First-principles data

1. fluorinated monoclinic HfO2(001), with 7.6 bridging F per nm², surface Hf atom (bonded to 4 O and 2 F, and to O of the adsorbate; 1.0 Å below the adsorbate-free surface's top heavy atom) beside intact adsorbed HCOOH, coverage 0.95 per nm²: HSE06 ΔSCF on r²SCAN+rVV10 geometries (remark: its lab check passed, but had no case like this; one of several forms of this termination; the surface is metastable, as it has a lower form; less sure for a transition metal in a compound) core-level Hf 4f7/2 binding-energy shift (relative to the substrate's own line) 0.36 eV
2. GaN, (B_Ga–In_Ga) defect complex, charge +1, spin 1/2, about C1 symmetry, nucleus: Ga with 4 N at 1.93 to 1.95 Å, 1.93 Å from the atom with the most spin, the higher in isotropic coupling's size of 2 such: HSE (remark: the isotropic part lacks core polarization) isotropic ⁶⁹Ga hyperfine coupling a -98.8 MHz, axial ⁶⁹Ga hyperfine coupling b (A∥ = a + 2b) -0.62 MHz
3. amorphous Ga-Zn oxide (Ga:Zn = 2:1), O atom (bonded to 1 Ga and 2 Zn; 2.66 Å from the defect) at an O vacancy with one H 3.5 Å away (charge -1; as H on metal; the missing O was bonded to 2 Ga and 1 Zn; the metals nearest to the vacant site are Ga at 1.3 Å, Ga at 1.8 Å, Zn at 2.1 Å, Ga at 3.2 Å and Ga at 3.5 Å): r²SCAN (remark: not checked against measurements; a learned potential made the glass; metals trap two of the electrons; without the cell's charged background, about 0.2 eV higher per unit of positive charge; with the core hole its sign may differ) initial-state O 1s binding-energy shift (relative to its element's mean in the defect-free film) -0.54 eV, initial-state O 1s binding-energy shift (relative to the same atom without the defect) -0.15 eV
4. N₂ on hydroxyl-covered wurtzite ZnO(0001), bridging OH density 5.6 nm⁻², non-dissociative adsorption, θ = 0.92 nm⁻²: r²SCAN+rVV10 (remark: the slab has an unscreened polarization field) net Bader charge on the adsorbate -0.03 e, vacuum level shift on adsorption 0.00 eV